compound	space group	case	theory	remark	result	experiment
orthorhombic TaNiGeSi	Pmn2_1, No. 31	-	LAK	-	density of states within about 0.2 eV of the Fermi level 0.620 states/eV per atom	-
orthorhombic tungsten vanadium carbide (WVC2)	Pmm2, No. 25	-	DFT (PBEsol)	-	density of states within about 0.2 eV of the Fermi level 0.725 states/eV per atom; mean Fermi velocity 3.023 10⁵ m/s	-
orthorhombic RuWCN	Pmm2, No. 25	-	DFT (PBE)	-	density of states within about 0.2 eV of the Fermi level 0.688 states/eV per atom; mean Fermi velocity 3.323 10⁵ m/s; spin polarisation near the Fermi level -0.69 %; largest spin moment on one atom 0.327 μB	-
orthorhombic platinum palladium germanide (PtPdGe2)	Pmn2_1, No. 31	-	DFT (PBE)	-	density of states within about 0.2 eV of the Fermi level 0.276 states/eV per atom	-
CuSn3O4	-	sheet	PBEsol+D3	-	density of states within about 0.2 eV of the Fermi level 0.262 states/eV per atom; largest spin moment on one atom 0.028 μB	-
SbGaN2	P-4m2	-	SCAN	-	density of states within about 0.2 eV of the Fermi level 0.321 states/eV per atom; mean Fermi velocity 4.122 10⁵ m/s	-
TaNbN2	C2/m	-	DFT (PBEsol)	-	density of states within about 0.2 eV of the Fermi level 0.323 states/eV per atom	-
B2 AlRh	Pm-3m	on the lattice of FeRh	DFT-LDA	doubtful	density of states within about 0.2 eV of the Fermi level 0.267 states/eV per atom; mean Fermi velocity 5.520 10⁵ m/s	-
ferrite (elemental iron)	-	-	WC	-	density of states within about 0.2 eV of the Fermi level 0.928 states/eV per atom; mean Fermi velocity 4.110 10⁵ m/s; spin polarisation near the Fermi level 47.32 %; largest spin moment on one atom 2.201 μB	ordered moment = 2.2 μB (for Fe, polarized neutron diffraction)
cubic tantalum monocarbide (TaC)	F-43m, No. 216	+4.5% shear strain between [001] and [110]	WC	-	density of states within about 0.2 eV of the Fermi level 0.367 states/eV per atom; mean Fermi velocity 6.829 10⁵ m/s	-
rhombohedral CrGeSeTe	R3m, No. 160	-	DFT (PBE)	-	density of states within about 0.2 eV of the Fermi level 0.379 states/eV per atom; mean Fermi velocity 6.193 10⁵ m/s; spin polarisation near the Fermi level 99.57 %; largest spin moment on one atom 4.213 μB	-
rhombohedral intermetallic NiAgCu4Al2	R3m, No. 160	+1.6% uniaxial strain along [11-20], other dimensions held	DFT (PBE)	-	density of states within about 0.2 eV of the Fermi level 0.318 states/eV per atom; energy relative to the unstrained cell 2.532 meV/atom; uniaxial stress, positive in tension 3.706 GPa	-